[r2SCAN] AlBaSi3 in #107: crystal density = 3.85 g/cm³, energy relative to competing phases = 150 meV atom⁻¹, cohesion energy = 4.10 eV per atom, density of states at the Fermi energy = 0.29 per eV per atom
[r2SCAN+rVV10] GaAcSi in #187: crystal density = 7.42 g/cm³, energy relative to competing phases = 7 meV atom⁻¹, cohesion energy = 4.62 eV per atom, density of states at the Fermi energy = 0.27 per eV per atom
[PBE] Co2Mn2C in #123: crystal density = 7.45 g/cm³, energy relative to competing phases = 112 meV atom⁻¹, cohesion energy = 5.07 eV per atom, density of states at the Fermi energy = 1.03 per eV per atom
[r2SCAN+rVV10] ordered NaMg0.5Zn0.5P in #72: crystal density = 2.78 g/cm³, energy relative to competing phases = 10 meV atom⁻¹, cohesion energy = 2.78 eV per atom
[r2SCAN+rVV10] Ba2Ge in Pnma: crystal density = 5.05 g/cm³, energy relative to competing phases = -71 meV atom⁻¹, cohesion energy = 3.50 eV per atom
[r2SCAN] Rh6LaSr4P6 in #229: crystal density = 6.71 g/cm³, energy relative to competing phases = 207 meV atom⁻¹, cohesion energy = 4.75 eV per atom, density of states at the Fermi energy = 0.29 per eV per atom
[r2SCAN] orthorhombic AlPdY: crystal density = 6.21 g/cm³, energy relative to competing phases = -51 meV atom⁻¹, cohesion energy = 4.85 eV per atom, density of states at the Fermi energy = 0.44 per eV per atom
[PBEsol] PdCs2H2 in #139: crystal density = 4.88 g/cm³
[r2SCAN+D4] HgF2 in P4/nmm: crystal density = 9.89 g/cm³
[r2SCAN] tin(II) selenide (SnSe) in #40: crystal density = 5.79 g/cm³, energy relative to competing phases = 16 meV atom⁻¹, cohesion energy = 3.33 eV per atom [measured: SnSe (Pnma): cohesive energy 619 kJ/mol (heats of formation); SnSe (orthorhombic distorted rock salt, Pnma): density 6.18 g/cm³ (300 K)]
[r2SCAN] NiTi3Zr3Te2 in #189: crystal density = 7.01 g/cm³, energy relative to competing phases = -31 meV atom⁻¹, cohesion energy = 5.10 eV per atom, density of states at the Fermi energy = 0.65 per eV per atom
[r2SCAN] AlBe2Pd in #225: crystal density = 5.58 g/cm³, energy relative to competing phases = 210 meV atom⁻¹, cohesion energy = 4.12 eV per atom, density of states at the Fermi energy = 0.20 per eV per atom
[r2SCAN] RbSeO2F in Ama2: crystal density = 3.51 g/cm³, energy relative to competing phases = 6 meV atom⁻¹, cohesion energy = 3.62 eV per atom
[LDA] LuLa7 in #225: crystal density = 7.58 g/cm³, density of states at the Fermi energy = 1.43 per eV per atom
[r2SCAN] Tm4RhHg2Zn in I4/mmm: crystal density = 11.72 g/cm³, energy relative to competing phases = 41 meV atom⁻¹, density of states at the Fermi energy = 0.54 per eV per atom
[r2SCAN] SnIrNi4P in #123: crystal density = 10.68 g/cm³, cohesion energy = 4.93 eV per atom, density of states at the Fermi energy = 0.201 per eV per atom
[r2SCAN] potassium fluoborate (KBF4) in #121: crystal density = 2.27 g/cm³, cohesion energy = 4.99 eV per atom [measured: KBF4 (avogadrite, Pnma): density 2.5 g/cm³]
[r2SCAN+rVV10] LiNa2ICl4 in #12: crystal density = 2.86 g/cm³, energy relative to competing phases = 42 meV atom⁻¹, cohesion energy = 2.95 eV per atom
[r2SCAN] caesium uranate (Cs2UO4) in #139: crystal density = 6.49 g/cm³, energy relative to competing phases = -107 meV atom⁻¹, cohesion energy = 5.44 eV per atom [measured: density 6.59 g/cm³ (ceramic, 298 K, theoretical density from X-ray lattice parameters, spark plasma sintered sample, powder XRD)]
[r2SCAN] AlCo3O6 in #12: crystal density = 5.52 g/cm³, energy relative to competing phases = 110 meV atom⁻¹, cohesion energy = 5.19 eV per atom
[r2SCAN] Ge2AsP3 in Pnma: crystal density = 3.73 g/cm³, cohesion energy = 3.49 eV per atom
[r2SCAN+rVV10] PbSrS2 in #141: crystal density = 5.57 g/cm³, energy relative to competing phases = 7 meV atom⁻¹, cohesion energy = 4.38 eV per atom
[r2SCAN+rVV10] mercury(II) orthoborate (Hg3(BO3)2) in #167: crystal density = 8.19 g/cm³, energy relative to competing phases = -20 meV atom⁻¹, cohesion energy = 4.35 eV per atom
[r2SCAN+rVV10] palmierite-type lead(II) orthovanadate: crystal density = 7.61 g/cm³, energy relative to competing phases = 15 meV atom⁻¹, cohesion energy = 5.32 eV per atom